Computed values

[ωB97M-V/SMD//B3LYP-D4] second intermediate in the aqueous cleavage of the Si-O bond of SiF3-OTi(OH)3 (a cluster model of a silicate of Ti) by H3PO4, 3 further explicit waters, etchant at 1 mol/L, associative path; at this point: adduct: bond order (Wiberg) of the Si–O linkage to the departing fragment = 0.67, IAO partial charge of the central Si = 2.01 e, IAO atomic charge on the departing O atom = -0.88 e
[ωB97M-V/SMD//B3LYP-D4] TS2 for H3O⁺-promoted hydrolytic cleavage of the Si–O bond of Si(OH)2F–OSi(OH)3, a cluster model of SiO2, in water, 1 further explicit water, etchant at 1 mol/L, associative path; at this point: H transfer: bond order (Wiberg) of the Si–O linkage to the departing fragment = 0.49, IAO partial charge of the central Si = 1.95 e, IAO atomic charge on the departing O atom = -0.92 e
[ωB97M-V/SMD//B3LYP-D4] the intermediate in the aqueous cleavage of the Si-O bond of Si(OH)3-OSO2OH (a cluster model of SiO2 in sulfuric acid) by water (helped by NH3), 3 further explicit waters, etchant at 1 mol/L, associative path; at this point: adduct: bond order (Wiberg) of the Si–O linkage to the departing fragment = 0.48, IAO partial charge of the central Si = 1.87 e, IAO atomic charge on the departing O atom = -0.96 e
[ωB97M-V/SMD//B3LYP-D4] TS2 (aqueous Si–O cleavage by HF2⁻, SiH2(GeH3)-OH cluster model of SiGe), 3 further explicit waters, etchant at 1 mol/L, associative path; at this point: 2 H transfers: bond order (Wiberg) of the Si–O linkage to the departing fragment = 0.44, IAO partial charge of the central Si = 0.95 e, IAO atomic charge on the departing O atom = -0.83 e
[ωB97M-V/SMD//B3LYP-D4] 2nd TS of Si-O scission in SiO2 wet etching (etchant H3PO4, water solvent, cluster model Si(OSiH3)(OH)2-OSiH3), 6 further explicit waters, etchant at 1 mol/L, associative path; at this point: H transfer: bond order (Wiberg) of the Si–O linkage to the departing fragment = 0.43, IAO partial charge of the central Si = 1.86 e, IAO atomic charge on the departing O atom = -0.89 e
[ωB97M-V/SMD//B3LYP-D4] intermediate in the aqueous cleavage of the Si-O bond of Si(OSiH3)(OH)2-OH (a cluster model of SiO2) by HO2⁻ (keeping its O-O bond), 3 further explicit waters, etchant at 1 mol/L, associative path; at this point: adduct: bond order (Wiberg) of the Si–O linkage to the departing fragment = 0.69, IAO partial charge of the central Si = 1.85 e, IAO atomic charge on the departing O atom = -0.92 e
[ωB97M-V/SMD//B3LYP-D4] first intermediate in the aqueous cleavage of the Si-O bond of SiF3-OZr(OH)3 (a cluster model of a silicate of Zr) by water, 3 further explicit waters, in pure water, associative path; at this point: adduct: bond order (Wiberg) of the Si–O linkage to the departing fragment = 0.74, IAO partial charge of the central Si = 1.98 e, IAO atomic charge on the departing O atom = -0.92 e
[ωB97M-V/SMD//B3LYP-D4] first intermediate in the cleavage of the Si–O bond of the SiO2 cluster model Si(OSiH3)(OH)2-OSiH3 by H3PO4 in aqueous solution, 2 further explicit waters, etchant at 1 mol/L, associative path; at this point: adduct: bond order (Wiberg) of the Si–O linkage to the departing fragment = 0.60, IAO partial charge of the central Si = 1.88 e, IAO atomic charge on the departing O atom = -1.04 e
[ωB97M-V/SMD//B3LYP-D4] intermediate in the aqueous cleavage of the Si-O bond of Si(OH)3-OC(O)CH3 (a cluster model of deposited SiO2) by H3PO4, 3 further explicit waters, etchant at 1 mol/L, associative path; at this point: adduct: bond order (Wiberg) of the Si–O linkage to the departing fragment = 0.45, IAO partial charge of the central Si = 1.88 e, IAO atomic charge on the departing O atom = -0.66 e
[ωB97M-V/SMD//B3LYP-D4] the second intermediate in the aqueous cleavage of the Si-O bond of SiF3-OSi(OH)3 (a cluster model of SiO2) by water (helped by F⁻), 3 further explicit waters, etchant at 1 mol/L, associative path; at this point: adduct: bond order (Wiberg) of the Si–O linkage to the departing fragment = 0.59, IAO partial charge of the central Si = 1.94 e, IAO atomic charge on the departing O atom = -1.05 e